DFT results

## tetragonal InHg2Y2 (space group #127), biaxial ε∥ = -3%, (100) plane
PET-MAD-S 1.6 (machine-learned potential) results
V/N: 25.2 Å3/atom

## MgCd3SSe3 (space group P3m1), -1.5% biaxial strain in the (0001) plane
HSE results
V/N: 27.0 Å3/atom